Calculated properties

We ran r2SCAN+rVV10 on a gain peak (mostly the scissor of CH2 bonded to three Mo) in the infrared difference spectrum (after less before, reacting groups only, field normal to the surface, 20 cm-1 line width) of the step Me* → CH2* + H* (earlier: Me is adsorbed alone) on clean Mo(110) (1.1 nm² surface cell) (remark: such values missed their lab check in r2SCAN+rVV10; the product may have lower forms) and found that its harmonic frequency is 1408 1/cm. We ran DFT-PBEsol on the band of the N-H stretch of weakly hydrogen-bonded NH bonded to two Si (one mode per cell) at the reacting site after the step N-H* + MoCl5 → N-MoCl4* + HCl on β-Si$_3$N$_4$(0001) functionalized with NH$_2$ at 6.0/nm² and NH at 6.0/nm² (1.5 nm² surface cell) (remark: such values missed their lab check in r2SCAN+rVV10; other bonds also changed, which the equation doesn't show; the product may have lower forms) and found that its harmonic frequency is 3367 1/cm. We ran r2SCAN+rVV10 on the band of the bend of OH bonded to Hf and Si (one mode per cell) at the reacting site after the step O-HfCl3* + H → O-HfCl2* + HCl (earlier: HfCl4 binds at O-H and loses Cl as HCl) on α-cristobalite SiO$_2$(101) slab bearing 4.9 single silanols (≡Si-OH) per square nanometer of surface (1.6 nm² surface cell) (remark: such values missed their lab check in r2SCAN+rVV10; the product may have lower forms) and found that its harmonic frequency is 1103 1/cm. When the band of the rock of CH3 bonded to N (the 2nd highest in wavenumber of 4 such; 3 modes per cell) at the reacting site after the step C-H* + Hf(NMe2)4 → C-Hf(NMe2)3* + HNMe2 on diamond(111) with one C–H bond at each surface C atom (0.9 nm² surface cell) is calculated with DFT-PBEsol (remark: the product may have lower forms), the ω$_{harm}$ (intensity-weighted mean) is 1099 1/cm. When Ta on W's site next to interstitial H in 2H-WS2 (P63/mmc) (2H polytype, at the measured lattice, charge 0, C2v symmetry, local vibrational mode: the 2nd highest of 4) is calculated with RPBE, the harmonic vibrational frequency is 1591 1/cm. When the band of the Mo-O stretch of O bonded to Mo (one mode per cell) at the reacting site after the step MoO2Cl2 → MoOCl2* + O* on clean Cu(111) (0.9 nm² surface cell) is calculated with rev-vdW-DF2 (remark: such values missed their lab check in r2SCAN+rVV10; the product may have lower forms), the harmonic frequency is 982 1/cm. When a defect pair of the hydrogen interstitial and a hafnium vacancy in o-hafnium oxide (Pca2$_1$) (charge -1, C1 symmetry, local vibrational mode: the 3rd highest of 3, mainly a stretch of O-O) is calculated with RPBE at r2SCAN's lattice (remark: its lab check passed, but had no case like this), the harmonic vibrational frequency is 818 1/cm. When a defect pair of silicon on the aluminum site and oxygen on the nitrogen site in wurtzite aluminum nitride (P6$_3$mc) (charge 0, Cs symmetry, local vibrational mode: the highest of 2, mostly of atoms other than the defect's O and Si, in a phonon gap) is calculated with PBEsol at r2SCAN's lattice (remark: its lab check passed, but had no case like this), the harmonic vibrational frequency is 601 1/cm. When the band of the skeletal bend at CH bonded to two C and Rh (mixed with the antisymmetric Rh-C stretch of CH bonded to two C and Rh; Rh-C stretch of CH bonded to two C and Rh; the 3rd highest in wavenumber of 3 such; one mode per cell) at the reacting site after the step RuCp2 → Ru(C5H5)* + C5H5* on clean Rh(111) (1.0 nm² surface cell) is calculated with DFT-PBEsol (remark: such values missed their lab check in r2SCAN+rVV10; the product may have lower forms), the harmonic frequency is 412 1/cm. We ran PBEsol at r2SCAN's lattice on a defect pair of the hydrogen interstitial and magnesium on the titanium site in rutile titanium dioxide (charge -1, C1 symmetry, local vibrational mode: the 2nd highest of 2, a bend or wag of H across its bond to O) (remark: the perfect host has unstable modes in r2SCAN) and found that its harmonic vibrational frequency is 1012 1/cm. We ran DFT-PBEsol on the band of the bend of CH bonded to two C and two W (mixed with the C-C stretch of CH bonded to two C and W; one mode per cell) at the reacting site after the step aniline → NHPh* + H* (aniline dissociates at a bond to H) on clean W(110) (1.1 nm² surface cell) (remark: such values missed their lab check in r2SCAN+rVV10; the product may have lower forms) and found that its harmonic frequency is 825 1/cm. We ran rev-vdW-DF2 on the band of the antisymmetric C-H stretch of CH2 bonded to C and N (the higher in wavenumber of 2 such; 2 modes per cell) at the reacting site after the step Hf(NEtMe)4 → Hf(NEtMe)3* + NEtMe* on pristine Ge(100) in the p(2×2) asymmetric-dimer structure (1.3 nm² surface cell) (remark: the product may have lower forms) and found that its ω$_{harm}$ (intensity-weighted mean) is 2924 1/cm. When a defect pair of nitrogen on the oxygen site and copper on the zinc site in zincite (zinc oxide) (charge -1, C3v symmetry, local vibrational mode: the 2nd highest of 2, degenerate) is calculated with DFT-r2SCAN (remark: its lab check passed, but had no case like this; may lie within the host's longitudinal optical band), the harmonic vibrational frequency is 612 1/cm and the ν̃_harm (¹⁴N → ¹⁵N at the defect's N) is 596 1/cm. When the band of the O-H stretch of hydrogen-bonded OH bonded to Ga and In (one mode per cell) at the reacting site before the step O-ZrCl3* + H2O → O-ZrCl2(OH)* + HCl (earlier: ZrCl4 binds at O-H and loses Cl as HCl) on a-InGaZnO$_4$ surface at a coverage of 6.9 OH/nm² (1.2 nm² surface cell) is calculated with rev-vdW-DF2 (remark: such values missed their lab check in r2SCAN+rVV10; one small patch, and a learned potential made the glass; other bonds also changed, which the equation doesn't show), the harmonic frequency is 3210 1/cm. When the band of the C-H stretch of CH2 bonded to C and two Ru (the higher in wavenumber of 2 such; one mode per cell) at the reacting site after the step ZnEt2 → ZnEt* + Et* on Ru(0001), with a quarter layer of O in hcp hollows (2×2) (1.0 nm² surface cell) is calculated with rev-vdW-DF2 (remark: such values missed their lab check in r2SCAN+rVV10; the product may have lower forms), the harmonic frequency is 2943 1/cm. When the band of the Si-Cl stretch of Cl bonded to Si (mixed with the motion of the slab's own bonds; 3 modes per cell) at the reacting site after the step SiH2Cl2(g) → SiH2Cl* + Cl* (at two bonded surface atoms (bare Si and bare Si)) on otherwise H-covered Si(110) (1.3 nm² cell) is calculated with r2SCAN+rVV10 (remark: the product may have lower forms), the ω$_{harm}$ (intensity-weighted mean) is 533 1/cm and the harmonic frequency ω of the deuterated analog (D for H) is 526 1/cm. When the band of the Al-F stretch of F bonded to Al (the higher in wavenumber of 2 such; one mode per cell) on fluorinated α-Al2O3(1-102), with 8.2 terminal F and 8.2 bridging F per nm² (1.2 nm² surface cell) is calculated with DFT-PBEsol (remark: such values missed their lab check in r2SCAN+rVV10), the harmonic frequency is 920 1/cm. We ran RPBE at r2SCAN's lattice on Be on Ga's site next to a vacancy of N in wurtzite GaN (P63mc) (charge +2, Cs symmetry, local vibrational mode: the highest of 5) and found that its harmonic vibrational frequency is 835 1/cm. When the band of the Zr-O stretch of OH bonded to Zr (one mode per cell) at the reacting site after the step O-HfCl3* + H2O → O-HfCl2(OH)* + HCl (earlier: HfCl4 binds at O-H and loses Cl as HCl) on hydroxylated monoclinic ZrO2(-111), with 4.5 bridging OH per nm² (1.3 nm² cell) is calculated with r2SCAN+rVV10 (remark: such values missed their lab check in r2SCAN+rVV10; the product may have lower forms; less sure, as it couples to atoms that were held), the harmonic frequency is 522 1/cm and the harmonic frequency ω of the deuterated analog (D for H) is 511 1/cm. When a defect pair of a molybdenum vacancy and phosphorus on the sulfur site in 2H-molybdenum disulfide (P6$_3$/mmc) (2H polytype, at the measured lattice, charge -3, C1 but nearly Cs symmetry, local vibrational mode: the 2nd highest of 2, in a phonon gap) is calculated with DFT-HSE06 (remark: its lab check passed, but had no case like this; the structure may be metastable in r2SCAN), the harmonic vibrational frequency is 280 1/cm. We ran r2SCAN+rVV10 on the band of the umbrella of CH3 bonded to Zn (one mode per cell) at the reacting site after the step Zn(CH3)2(g) + H* → ZnCH3* + CH4(g) (at a surface P atom; with one H on each dimer) on H/In$_{0.5}$Ga$_{0.5}$P(001)-2×2 (1.3 nm² surface cell) (remark: the product may have lower forms) and found that its harmonic frequency is 1180 1/cm and its harmonic frequency ω of the deuterated analog (D for H) is 922 1/cm. When a defect pair of the hydrogen interstitial and gallium on the magnesium site in rock salt magnesium oxide (charge 0, C3v symmetry, local vibrational mode: the highest of 2, mainly a stretch of Ga-H) is calculated with PBEsol at r2SCAN's lattice, the harmonic vibrational frequency is 2252 1/cm. We ran DFT-PBEsol on the band of the antisymmetric C-H stretch of CH3 bonded to C (2 modes per cell) at the reacting site after the step Ru(EtCp)2 → C14H17Ru* + H* (Ru(EtCp)2 dissociates at a C-H bond of an ethyl's CH3) on Ir(111) covered by a quarter monolayer of fcc-hollow O in a (2×2) structure (1.0 nm² surface cell) (remark: such values missed their lab check in r2SCAN+rVV10; the product may have lower forms) and found that its ω$_{harm}$ (intensity-weighted mean) is 3021 1/cm. We ran PBEsol at r2SCAN's lattice on a defect pair of silicon on the yttrium site and calcium on the yttrium site in cubic yttrium oxide (charge 0, C1 symmetry, local vibrational mode: the 2nd highest of 4, mainly a stretch of O-Si) (remark: its lab check passed, but had no case like this) and found that its harmonic vibrational frequency is 740 1/cm.